| Compound | Space group | System | Functional | Remark | Energy of substitution [eV] |
|---|---|---|---|---|---|
| Ag2CuSnSe4 | I-4 | Fe substituting for Cu, 1 in 4 | r²SCAN+rVV10 | doubtful: it includes the strain energy of another functional's geometry | -0.5 |
| Sr₂PtH₄ (strontium platinum hydride) | I4/mmm, #139 | Rh substituting for Pt, 1 of 5 replaced | r²SCAN+rVV10 | - | 2.0 |
| Mn₂V₃O₈ (manganese vanadium oxide) | C2/m, #12 | Fe substituting for Mn, 1 of 4 replaced | DFT (r2SCAN) | - | 1.7 |
| AlN (aluminum nitride) | P4₂/mnm, #136 | Ga substituting for Al, 1 of 32 replaced | DFT (r2SCAN) | - | 2.0 |
| ScO (scandium oxide) | P6₃/mmc, #194 | F substituting for O, 1 of 18 replaced | DFT (r2SCAN) | - | 2.1 |
| Sr2H3NO6 | P-62m | Ca substituting for Sr, 1 in 4 | DFT (PBEsol) | - | 0.1 |
| Mg3RhAg | C2/c | Li substituting for Mg (next to 2 Ag, 9 Mg and 3 Rh), 1 in 18 | rev-vdW-DF2 | doubtful: it includes the strain energy of another functional's geometry | 0.0 |
| intermetallic Ta₂Co | I4/mcm, #140 | Ga substituting for Ta, 1 of 16 replaced | DFT (r2SCAN) | - | 0.5 |
| Sr8RhAu2 | C2/m | Pt substituting for Au, 1 in 6 | DFT (PBEsol) | - | -0.2 |
| HfSiO₄ | I4₁/amd, #141 | Au substituting for Hf, 1 of 8 replaced | DFT (LDA) | doubtful: it includes the strain energy of another functional's geometry | 14.5 |
| Pt4Ni3Al2 | C2/m | Au substituting for Pt (next to 4 Al, 4 Ni and 4 Pt), 1 in 16 | vdW-DF | doubtful: it includes the strain energy of another functional's geometry | 0.9 |
| Ge₆Si₅C | Pm, #6 | Al substituting for Si (site 2 of 5), 1 of 10 replaced | hybrid DFT (HSE06) | - | 0.9 |